Computed values

- SiGe(110)/silicon(110) interface: r2SCAN+rVV10 with HSE06 band edges (remark: not checked against measurements) valence band step from Si to SiGe 0.49 eV, conduction band step from Si to SiGe 0.38 eV [measured: the interface of Si with Si0.5Ge0.5: valence band offset = 240 meV (Si0.5Ge0.5's edge is the higher, film, strained, on Si0.75Ge0.25 buffer, error 60 meV, in situ x-ray photoemission), conduction band offset = 130 meV (Si0.5Ge0.5's edge is the higher, film, strained, on Si0.75Ge0.25 buffer, error 60 meV, in situ x-ray photoemission)]
- 1L-Mo$_{0.5}$W$_{0.5}$Te$_{2}$/1L-HfSeS: r2SCAN+rVV10 with HSE06 band edges (remark: this method failed a lab check: barrier for holes) valence band step from Mo$_{0.5}$W$_{0.5}$Te$_{2}$ to HfSeS -1.141 eV
- Pm-3m LiTl(110) on P213 RuGe(110): r2SCAN+rVV10 with HSE06 band edges (remark: this method failed a lab check: a barrier's change between two metals on one substrate) Schottky barrier to the conduction band 0.37 eV, Schottky barrier to the valence band 0.18 eV
- Hf$_{5}$Si$_{3}$(10$\bar{1}$0)/tetragonal yttrium disilicide (001) stack: r2SCAN+rVV10 ideal work of separation (W$_{sep}$) 3.56 J/m^2, d$_{min}$ (film–substrate) 2.28 angstrom, contact potential difference Φ(Hf$_{5}$Si$_{3}$) − Φ(YSi$_{2}$) -0.56 eV
- FeGe on AlN(000-1): r2SCAN with HSE06 band edges (remark: this method failed its lab check) Schottky barrier to the conduction band 1.75 eV, Schottky barrier to the valence band 3.86 eV
- Ga$_{0.8}$Nb$_{0.2}$O$_{1.7}$ gate dielectric on gallium nitride: DFT-r2SCAN (remark: a learned potential made the glass) density of the dielectric 4.458 g cm⁻³, optical dielectric constant of the insulator 3.368
- Mo(110) on ZrO2(001) (tetragonal zirconia structure): r2SCAN+rVV10 vertical distance across the interface 1.46 angstrom
- Ru$_{3}$Sb/zirconia: DFT-r2SCAN (remark: a learned potential made the glass; this method failed a lab check: effective work function on HfO₂) gate electrode EWF 4.464 eV
- interface between HfSi$_{2}$(010) and Si(001): DFT-HSE06 (remark: an idealized interface; the same calculation in r2SCAN failed its lab check) electron Schottky barrier height 0.28 eV, Schottky barrier height to p-type material, φ$_{Bp}$ 0.88 eV
- TiN(001) on LiAlO2(100) (γ-LiAlO2 structure): r2SCAN+rVV10 vertical distance across the interface 2.05 angstrom
- zinc silicon arsenide (110)/copper(I) chloride (110) interface: DFT-HSE06 (remark: this method missed its lab check) valence band step from CuCl to ZnSiAs$_{2}$ 0.52 eV, conduction band step from CuCl to ZnSiAs$_{2}$ -0.14 eV
- 1L-PtSTe/1L-gallium selenide: HSE06 with r2SCAN's spin-orbit shift calculated band gap of GaSe 2.983 eV, calculated band gap of PtSTe 1.230 eV
- interstitial H at the Sc$_{3}$Si$_{5}$(11$\bar{2}$0)/Si(001) interface, 1.12×10¹⁴ cm⁻²: DFT-r2SCAN (remark: an idealized interface; this method failed its lab check) electron Schottky barrier height 0.06 eV, Schottky barrier height to p-type material, φ$_{Bp}$ 0.71 eV
- strontium sulfide (100)/Ta$_{3}$I$_{7}$(001) stack: r2SCAN+rVV10 ideal work of separation (W$_{sep}$) 0.18 J/m^2, d$_{min}$ (film–substrate) 3.43 angstrom, interface dipole barrier -0.18 eV
- PdCu3 on InAlP2(001): DFT-r2SCAN interfacial energy per unit area (γ$_{int}$) 0.58 J/m^2
- Au(001) on GaN(10−10) (wurtzite structure): r2SCAN+rVV10 vertical distance across the interface 2.20 angstrom